the gas-phase insertion MoH2(EtCp)2 + SiF2 → MoH(SiHF2)(EtCp)2 by transition-state theory with Eckart tunneling on ωB97M-V//ωB97X-D3(BJ) (remark: this method missed its lab check on rates; part of the path wasn't followed, so the barrier may be higher; may be far slower at low pressure) => high-pressure-limit log₁₀(reaction efficiency per collision) at 100 °C -10.8, high-pressure-limit log₁₀(reaction efficiency per collision) at 200 °C -9.7, high-pressure-limit log₁₀(reaction efficiency per collision) at 300 °C -9.0, high-pressure-limit log₁₀(reaction efficiency per collision) at 400 °C -8.5
gas-phase formation of Ta(HCOO)(CH3)3Cl and HCl from Ta(CH3)3Cl2 and HCOOH by protonolysis by transition-state theory with Eckart tunneling on ωB97M-V//ωB97X-D3(BJ) (remark: this method missed its lab check on rates) => high-pressure-limit log₁₀(reaction efficiency per collision) at 100 °C -6.0, high-pressure-limit log₁₀(reaction efficiency per collision) at 200 °C -5.9, high-pressure-limit log₁₀(reaction efficiency per collision) at 300 °C -5.8, high-pressure-limit log₁₀(reaction efficiency per collision) at 400 °C -5.7
the gas-phase silylation MoO2I2 + Si2Cl6 → MoO2(SiCl3)I + SiCl3I by transition-state theory with Eckart tunneling on ωB97M-V//ωB97X-D3(BJ) (remark: not checked against measurements; a lower saddle may exist) => high-pressure-limit log₁₀(reaction efficiency per collision) at 100 °C -39.9, high-pressure-limit log₁₀(reaction efficiency per collision) at 200 °C -32.9, high-pressure-limit log₁₀(reaction efficiency per collision) at 300 °C -28.3, high-pressure-limit log₁₀(reaction efficiency per collision) at 400 °C -25.1
gas-phase SiH2Cl2 activation by IrCl(CO)3 through oxidative addition to yield Ir(SiH2Cl)Cl2(CO)3 by transition-state theory with Eckart tunneling on ωB97M-V//ωB97X-D3(BJ) (remark: this method missed its lab check on rates; may be far slower at low pressure) => high-pressure-limit log₁₀(reaction efficiency per collision) at 100 °C -20.4, high-pressure-limit log₁₀(reaction efficiency per collision) at 200 °C -17.4, high-pressure-limit log₁₀(reaction efficiency per collision) at 300 °C -15.4, high-pressure-limit log₁₀(reaction efficiency per collision) at 400 °C -13.9
the gas-phase abstraction Hf(N(CH3)2)4 + CH3 → Hf(CH3NCH2)(N(CH3)2)3 + CH4 by transition-state theory with Eckart tunneling on ωB97M-V//ωB97X-D3(BJ) (remark: not checked against measurements) => high-pressure-limit log₁₀(reaction efficiency per collision) at 100 °C -7.8, high-pressure-limit log₁₀(reaction efficiency per collision) at 200 °C -7.1, high-pressure-limit log₁₀(reaction efficiency per collision) at 300 °C -6.5, high-pressure-limit log₁₀(reaction efficiency per collision) at 400 °C -6.0
gas-phase formation of In(CH3)(OH)2 and CH4 from In(CH3)2(OH) and H2O by protonolysis by transition-state theory with Eckart tunneling on ωB97M-V//ωB97X-D3(BJ) (remark: this method missed its lab check on rates) => high-pressure-limit log₁₀(reaction efficiency per collision) at 100 °C -12.4, high-pressure-limit log₁₀(reaction efficiency per collision) at 200 °C -10.9, high-pressure-limit log₁₀(reaction efficiency per collision) at 300 °C -9.8, high-pressure-limit log₁₀(reaction efficiency per collision) at 400 °C -8.9
reaction Co(CH2CHCH2)(CO)3(g) + SiHCl3(g) → Co(SiCl3)(CO)3(g) + CH3CHCH2(g) by transition-state theory with Eckart tunneling on ωB97M-V//ωB97X-D3(BJ) (remark: not checked against measurements; part of the path wasn't followed, so the barrier may be higher) => high-pressure-limit log₁₀(reaction efficiency per collision) at 100 °C -14.8, high-pressure-limit log₁₀(reaction efficiency per collision) at 200 °C -12.9, high-pressure-limit log₁₀(reaction efficiency per collision) at 300 °C -11.6, high-pressure-limit log₁₀(reaction efficiency per collision) at 400 °C -10.7